Calculated properties

[r²SCAN] AgAs4Bi6O20 (P-1, no. 2): mean Bader effective charge QB of Ag = 1.07 e, mean Bader effective charge QB of Bi = 2.03 e, mean Bader effective charge QB of As = 2.80 e, mean Bader effective charge QB of O = -1.22 e
[r²SCAN] Al4MnRh3 (Pmmm, no. 47): mean Bader effective charge QB of Mn = -0.53 e, mean Bader effective charge QB of Rh = -2.29 e, mean Bader effective charge QB of Al = 1.85 e